We ran rSCAN on Co3Fe3Pt2 (space group Pmmm) ([100] axis strained by +2.25%, remaining dimensions unchanged) and found that its mean density of states in a window of roughly ±0.2 eV centred on E_F is 0.740 states/eV per atom, its spin polarisation of the electronic states near the Fermi level is -63.97 % and its largest local spin magnetic moment μ_spin is 3.077 Bohr magnetons.
We ran PBE+D3(BJ) on NbPtSSe3 (space group P3m1) (same cell size and shape as VPtSSe3) and found that its mean density of states in a window of roughly ±0.2 eV centred on E_F is 0.523 states/eV per atom.